{"compound": "Sc5SeS5", "space_group": "C2/m", "system": "(100) surface, 5.5 Å film", "method": "GGA-PBEsol", "density of electronic states g(E) within roughly 0.2 eV on either side of the Fermi level [states/eV per atom]": 0.360}
{"compound": "Ir4Co5", "space_group": "I4/mmm", "method": "optPBE-vdW", "density of electronic states g(E) within roughly 0.2 eV on either side of the Fermi level [states/eV per atom]": 1.460, "spin polarization ratio near the Fermi energy [%]": -9.50, "largest local magnetic moment (spin contribution) [Bohr magnetons]": 1.361}
{"compound": "Pt₈PdCu₂", "space_group": "C2/m", "system": "(100) facet, film thickness 13.4 Å", "method": "vdW-DF-cx", "density of electronic states g(E) within roughly 0.2 eV on either side of the Fermi level [states/eV per atom]": 1.387}
{"compound": "Cr₂Mn", "space_group": "P3̄m1", "system": "(101̄0) facet, film thickness 10.2 Å", "method": "HSE", "density of electronic states g(E) within roughly 0.2 eV on either side of the Fermi level [states/eV per atom]": 0.651}
{"compound": "Np₂Se₅", "space_group": "P4₂/nmc", "system": "(001) facet, film thickness 10.3 Å", "method": "GGA-PBEsol", "density of electronic states g(E) within roughly 0.2 eV on either side of the Fermi level [states/eV per atom]": 2.335, "spin polarization ratio near the Fermi energy [%]": 94.78}
{"compound": "MgIn₆Sn₂", "space_group": "P3̄m1", "system": "(112̄0) facet, film thickness 5.2 Å", "method": "HSE", "remark": "doubtful", "density of electronic states g(E) within roughly 0.2 eV on either side of the Fermi level [states/eV per atom]": 0.412}
{"compound": "TaCo₂Ga", "space_group": "Fm3̄m", "method": "WC", "density of electronic states g(E) within roughly 0.2 eV on either side of the Fermi level [states/eV per atom]": 0.422, "Fermi-surface average of vF [10⁵ m/s]": 2.948, "spin polarization ratio near the Fermi energy [%]": 10.78, "largest local magnetic moment (spin contribution) [Bohr magnetons]": 0.956}
{"compound": "TiTaIr2", "space_group": "P4/mmm", "system": "(110) surface, 8.2 Å film", "method": "r2SCAN+SOC", "density of electronic states g(E) within roughly 0.2 eV on either side of the Fermi level [states/eV per atom]": 0.826}
{"compound": "ZrTi₂Nb₂N₅", "space_group": "I4mm", "method": "r²SCAN", "density of electronic states g(E) within roughly 0.2 eV on either side of the Fermi level [states/eV per atom]": 0.400}
{"compound": "Ti₂Ni", "space_group": "Cmcm", "system": "(110) facet, film thickness 8.5 Å", "method": "GGA-PBEsol", "density of electronic states g(E) within roughly 0.2 eV on either side of the Fermi level [states/eV per atom]": 1.389}
{"compound": "Y₂NiIn", "system": "(110)-cut slab, thickness: approx. 7 Å, indexing: ordered cell, substitution: Mg for outermost In", "method": "GGA-PBEsol", "density of electronic states g(E) within roughly 0.2 eV on either side of the Fermi level [states/eV per atom]": 0.904}
{"compound": "Co₃In₂O₈", "space_group": "C2/m", "system": "(110) facet, film thickness 14.8 Å", "method": "GGA-PBEsol", "density of electronic states g(E) within roughly 0.2 eV on either side of the Fermi level [states/eV per atom]": 0.536, "spin polarization ratio near the Fermi energy [%]": -66.88, "largest local magnetic moment (spin contribution) [Bohr magnetons]": 1.629}